| formula | space group | system | method | result |
|---|---|---|---|---|
| rock salt yttrium monoselenide | Fm-3m, no. 225 | under biaxial strain of -1% in the (001) plane | PBEsol | DOS near E_F (about ±0.2 eV) 0.478 states/eV per atom; Fermi velocity averaged over the Fermi surface 8.660 10⁵ m/s; strain energy E_s 3.780 meV per atom; avg. in-plane stress (+ = tension) -2.504 GPa |
| WRuO4 | Cmmm | - | PBEsol | DOS near E_F (about ±0.2 eV) 0.467 states/eV per atom |
| antifluorite dirhodium phosphide | - | with the lattice vectors of Rh2As | r2SCAN | DOS near E_F (about ±0.2 eV) 0.358 states/eV per atom; Fermi velocity averaged over the Fermi surface 7.881 10⁵ m/s; G_H 57.80 GPa; c11 339.2 GPa; c12 44.83 GPa; c44 27.23 GPa |
| CuSnAl2S5 | P3m1, no. 156 | at a pressure of 2 GPa | rev-vdW-DF2 | DOS near E_F (about ±0.2 eV) 0.325 states/eV per atom |